| compound | symmetry | case | functional | remark | result |
|---|---|---|---|---|---|
| Li2PdAl | F-43m | (001)-oriented single crystal, current direction [110], completely diffuse boundary scattering at the surfaces | r²SCAN + a Boltzmann size-effect model | not checked against measurements; its bulk resistivity comes from a calculation that missed its lab check | resistivity of a 5 nm wide square wire at 295 K 23.8 μΩ-cm; resistivity of a 10 nm wide square wire at 295 K 15.4 μΩ-cm; resistivity of a 20 nm wide square wire at 295 K 11.2 μΩ-cm |
| gas-phase dissociative electron attachment e⁻ + GaH(NMe2) → GaH + NMe2⁻ | - | - | ωB97M-V//ωB97X-D3(BJ) | not checked against measurements | thermodynamic energy threshold E_thr at 0 K 1.07 eV |
| amorphous In-Ga-Zn oxide (In:Ga:Zn = 3:1:2) | - | O atom (bonded to 2 In and 1 Zn at 1.94 to 2.06 Å), defect-free, quenched sample 1 | HSE06 on r²SCAN geometries | such values missed their lab check; a learned potential made the glass | ¹⁷O quadrupole coupling constant (C_Q) 5.03 MHz |
| bare Mo(110) | - | O atom (in MoO2; bonded to Mo, and to 3 Mo of the surface) of the adsorbed product of the step MoO2Cl* → MoO2* + Cl* (earlier: MoO2Cl2 dissociates at its bond to Cl), coverage 0.89 per nm² | PBEsol ΔSCF on r²SCAN+rVV10 geometries | not checked against measurements; the product may have lower forms | O 1s BE shift (after adding the work function of the surface without adsorbates, reference: O attached to Mo in MoO2Cl2 vapor) -2.58 eV |
| gas-phase reaction GaI3 + H2O → GaI2(OH) + HI | - | - | PBE0-D3(BJ) | not checked against measurements; the saddle lies below the separated products; the barrier from the reactants' complex may be much higher | enthalpy of activation, ΔH‡, at T = 298 K for a single step, with separated reactants as the zero of enthalpy 55.6 kJ mol⁻¹; activation entropy at 298 K and 1 bar for a single step, relative to separated reactants -131 J/(mol K) |
| B2H6 on the 0.5 ML threefold-O (2×1) precovered W(110) surface | - | not dissociated, surface concentration 0.88E14 cm-2 | RPBE | not checked against measurements; at best metastable, as a reacted form is lower in r2SCAN+rVV10 | electronic adsorption energy ΔE_ads, exothermic negative -0.03 eV |
| EuGe2-type CaSi2 | - | r²SCAN geometry | HSE06 | - | ballistic-limit conductance per cross-sectional area, current crossing the (0001) plane 0.132 ×10¹⁵ S/m²; ballistic-limit conductance per cross-sectional area, current crossing the (10-10) plane 0.193 ×10¹⁵ S/m²; ballistic-limit conductance per cross-sectional area, current crossing the (11-20) plane 0.192 ×10¹⁵ S/m²; ballistic-limit conductance per cross-sectional area, current crossing the (10-11) plane 0.181 ×10¹⁵ S/m² |
| GeH4 on defective single-layer MoS2 (unsupported), with 1 in 16 S sites of the top S layer vacant | - | not dissociated, surface concentration 0.72E14 cm-2 | r²SCAN+rVV10 | - | Bader net charge on the adsorbed molecule or its fragments -0.01 e; ΔE_vac on adsorption -0.02 eV |
| reaction Ni(CH2CHCH2)(Cp)* → Ni(cyclo[CCHCHCHCH])(CH2CHCH2)* + H* on Si-terminated NiSi2(111) precovered with 5.2 I per nm² | - | supercell area of 1.15 nm² | r²SCAN+rVV10//rev-vdW-DF2 | the same calculation in rev-vdW-DF2 missed its lab check on clean surfaces' barriers; the surface itself rearranges; DFT didn't follow the whole path; it binds differently on the clean surface | difference in gas-referenced transition-state energy between the covered and clean surfaces (covered − clean) 1.93 eV |
| Si(100)-(2×1) with 0.5 ML NH2 and 0.5 ML H (one of each on every dimer, NH2 all on one side of the row) | - | band of the antisymmetric N-H stretch of NH2 bonded to Si (4 modes per cell) at the reacting site before the step N-H* + MoO2Cl2 → N-MoO2Cl* + HCl, 1.2 nm² surface cell | PBEsol | - | d_avg of the bonds involved in the stretching mode 1.024 Å |
| gas-phase reaction SnCl2(NCMe) → SnCl2 + MeCN | - | NCMe: acetonitrile | a collision-limit estimate on ωB97M-V//PBE0-D3(BJ) | not checked against measurements | log10 of an upper bound on the high-pressure rate constant in s⁻¹ at 200 °C 10.2; log10 of an upper bound on the high-pressure rate constant in s⁻¹ at 300 °C 11.4; log10 of an upper bound on the high-pressure rate constant in s⁻¹ at 400 °C 12.2 |
| β-Si3N4 | P63/m | interstitial C, net spin 0 μB at charge +2 and 1 μB at charge +1 | HSE06 | other motions may carry the capture; such barriers missed their lab check, and real ones can be far lower | ΔEb for e⁻ capture (Marcus), initial charge state +2 2.49 eV |
| gas-phase dissociative ionization e⁻ + GaMe(PH3) → Ga(PH3) + CH3⁺ + 2 e⁻ | - | - | ωB97M-V//ωB97X-D3(BJ) | not checked against measurements | thermodynamic energy threshold E_thr at 0 K 12.36 eV |
| intergranular diffusion of Cu along the Σ5 (310)[001] symmetrical tilt boundary in fcc Au | - | - | PBEsol | the same calculation in r2SCAN missed its lab check | Ea along [001], with any defect formation energy included 0.80 eV |
| gaseous CoH2Cl | - | name: chlorodihydridocobalt | ωB97X-D3(BJ) | a ground state's spin is unsure; a species has a lower, rearranged form | net Hirshfeld charge on the Co atom 0.26 e; q_Hirshfeld per H atom -0.03 e; net Hirshfeld charge on the Cl atom -0.20 e |
| BiReO4 | Cmcm | r2SCAN-optimized geometry with lattice parameters a < c < b | r²SCAN with spin–orbit coupling + Boltzmann transport with a constant mean free path | not checked against measurements | Δρ⊥/ρ0 (orbital, averaged over three axes, Bλ = 100 T·nm) 0.82 %; Δρ⊥/ρ0 (orbital, averaged over three axes, Bλ = 1000 T·nm) 26 %; longitudinal orbital magnetoresistance Δρ/ρ at Bℓ = 100 T nm, averaged over three axes 0.31 %; longitudinal orbital magnetoresistance Δρ/ρ at Bℓ = 1000 T nm, averaged over three axes 6.8 % |
| α-cristobalite SiO2(101) with single silanols (one OH per surface Si) at 4.9 per nm² | - | reaction O-Si(OEt)3* → O-Si(OH)(OEt)2* + CH2=CH2 (alkene elimination; following O-H* + Si(OEt)4 → O-Si(OEt)3* + EtOH; the grafted Si is bonded to one O of the surface), 1.63 nm² supercell | RPBE//r²SCAN+rVV10 | not checked against measurements | net reaction energy to the desorbed, separated products 0.33 eV; reaction energy to the separated products at the best site found 0.33 eV; E_rxn, adsorbed final state, no desorption 0.41 eV; energy needed to release the adsorbed product into the gas phase -0.08 eV |
| amorphous TiO2 with 4.1 OH per nm² | - | reaction O-H* + Mo(PhEt)2 → O-Mo(PhEt)(PhEt·H)* (Mo(PhEt)2 = bis(ethylbenzene)molybdenum), 1.46 nm² cell | r²SCAN+rVV10 | this method missed its lab check on barriers; a lower path may exist; a spin crossing wasn't calculated; a structure isn't fully relaxed; its electronic state is in doubt; one patch of a glass that a learned potential made; the path was followed in a higher electronic state | transition-state energy relative to the separated reactants -0.17 eV |
| the reaction CH3CH(CH2)OH* → CH3C(CH2)OH* + H* on Ir(111) | - | - | harmonic transition-state theory on optB88-vdW//rev-vdW-DF2 | the same calculation in rev-vdW-DF2 missed its lab check on barriers | log₁₀ of the forward rate constant kf (s⁻¹) at 200 °C 9.9; log₁₀ of the forward rate constant kf (s⁻¹) at 300 °C 10.5; log₁₀ of the forward rate constant kf (s⁻¹) at 400 °C 11.0; log10 of the backward rate constant in site⁻¹ s⁻¹ at 300 °C and unit coverages 7.8 |
| 4H-SiC (P63mc) with As on 1.56% of the C sites (7.6×10²⁰ cm⁻³) | - | periodic array of neutral dopants, site beside 4 Si (hexagonal), at the undoped r2SCAN lattice, site symmetry 3m, no spin-orbit coupling | LAK on r²SCAN geometries | not checked against measurements; another form is close in energy, and other methods may prefer it | zone-folding-corrected Fermi velocity ratio vF(doped)/vF(undoped band) 1; spectral weight of the band crossing EF after unfolding 97 %; As-projected weight of the band at EF 1.9 %; Fermi-surface band character from the original atom on the dopant site, before substitution 0.3 % |
| substrate-free ZrO2 film with a thickness of 8 cation layers, cut parallel to the (110) plane of the polar Pca21 crystal | - | polar c axis, coverage of 5 H2O per 37 Å² on each face | one-shot HSE06 on r²SCAN+rVV10 orbitals and geometries | this method missed its lab check; some molecules are loosely bound and turn easily; sensitive to the arrangement of H; the k-mesh can miss a band edge | E_vac − E_VBM(bulk) averaged over both surfaces 6.50 eV |
| β-Ga2O3 | - | Hg replacing Ga (Hg_Ga), Ga site in a shell of 6 O, mean radius 2.00 Å, charge states +1 and 0 with net moments of 2 μB and 1 μB respectively | HISS | such values missed their lab check | E_rel (q = +1, from the q = 0 geometry) 0.90 eV; HR factor, q = +1, starting at the q = 0 geometry 21; energy of the effective phonon mode at charge +1, 1D configuration coordinate for the +1/0 transition 35 meV; E_rel (q = 0, from the q = +1 geometry) 0.96 eV; HR factor, q = 0, starting at the q = +1 geometry 23; energy of the effective phonon mode at charge 0, 1D configuration coordinate for the +1/0 transition 35 meV |
| amorphous HfO2 with 6.7 OH per nm² | - | methoxo(methyl)bis(methylcyclopentadienyl)hafnium adsorbed on a full inhibitor layer of acetylacetone (enol) (bound by Hacac + OH* → C5H7O2* + H2O; 3.3 per nm²), 1.19 nm² cell, gas at 10 Pa | transition-state theory on ωB97M-V//r²SCAN+rVV10 | not checked against measurements; one patch of a glass that a learned potential made; with estimated vibrations | log10 θeq of the intact molecule at 250 °C, neglecting reactions -7.5 |
| gas-phase reaction CH3C(CH2)NCCH2 → CH2CCH2 + CH2CNH | - | - | RPBE//PBE0-D3(BJ) | not checked against measurements | molar enthalpy of reaction at 298 K 104.4 kJ mol⁻¹ |
| sinoite (Si2N2O) | - | vacancy–vacancy defect pair (Vac_O–Vac_O), charge +1, spin 1/2, about Cs symmetry, nucleus: Si with 1 O at 1.63 Å and 3 N at 1.72 to 1.75 Å, 2.99 Å from the atom with the most spin, mean of 2 alike | r²SCAN on HSE06 geometries | this charge is never the stable one | spin density integrated over the atom's Voronoi cell 0.005 electrons |
| La interstitial in a-Si3N4 | - | q = +1, mean over supercells | HSE06 on r²SCAN geometries | not checked against measurements; a learned potential made the glass; the guest binds to a flaw of the glass in some cells; a lower path may be missing; an electronic state is unsure | barrier for 10 Å migration out of its deepest site 6.97 eV |
| tetragonal (P42/nmc) ZrO2 with Er on 6.25% of the cation sites and compensating vacancies on 1.56% of the O sites | - | clamped to the polar phase's (001) plane at 0% biaxial strain, in its own lowest orientation, one quasi-random Zr30Er2O63 cell | PBEsol | the same calculation in r2SCAN+rVV10 missed its lab check | average clamped static dielectric constant 49.3; static ε^S33 in the film frame, with the fourfold axis in the film plane 64.2; lowest principal low-frequency permittivity at constant strain, electronic plus ionic 21.3; intermediate principal static κ at fixed strain 58.3; highest principal static k value at fixed strain 68.3 |
| Sb in place of one Si atom 1.9 Å below the Si-terminated NbSi2(10-12) surface | - | - | RPBE on rescaled rev-vdW-DF2 geometries | the same calculation in rev-vdW-DF2 missed its lab check on pure metals | substitution energy E_sub with SbH3 gas minus 3/2 H2 as the Sb reservoir and solid Si as the Si reservoir 0.35 eV; energy of segregation from the corresponding site 4.1 Å deep to this site (negative if favorable) -0.08 eV |
| gas-phase reaction Ba(OtBu)2 → Ba(OH)(OtBu) + Me2C=CH2 | - | - | CCSD(T)//PBE0-D3(BJ) | not checked against measurements | reaction enthalpy change, ΔH_rxn (298 K) 64.5 kJ mol⁻¹ |
| TiSi2 | Cmcm | random distribution of silicon vacancies, concentration 18% on the silicon sublattice, 12.1 per 100 sites overall | PBEsol | - | shortest Ti–Ti distance 2.91 Å; shortest Ti–Si distance 2.46 Å; shortest Si–Si distance 2.31 Å |
| amorphous InGaZnO_x (In/Ga/Zn molar ratio 2/2/1) | - | O atom (bonded to 2 In and 1 Zn; 2.12 Å from the defect) at interstitial H (charge +1; as a hydroxyl; nearest metals Ga at 2.5 Å, Zn at 2.6 Å, In at 2.8 Å, In at 2.8 Å and In at 3.0 Å) | r2SCAN | such values missed their lab check; a learned potential made the glass | ¹⁷O quadrupole coupling constant (C_Q) 4.44 MHz; quadrupole asymmetry parameter η 0.85 |
| a 5-layer stack of BN in Ab Ca Bc Cb Bc stacking | - | sites lettered from the bottom, anions in capitals | optB86b-vdW | not checked against measurements | atom-averaged electrostatic potential of layer 2 minus that of layer 1 (counting from the bottom) -117.8 mV; atom-averaged electrostatic potential of layer 3 minus that of layer 2 (counting from the bottom) -141.3 mV; atom-averaged electrostatic potential of layer 4 minus that of layer 3 (counting from the bottom) -3.3 mV; atom-averaged electrostatic potential of layer 5 minus that of layer 4 (counting from the bottom) -23.8 mV |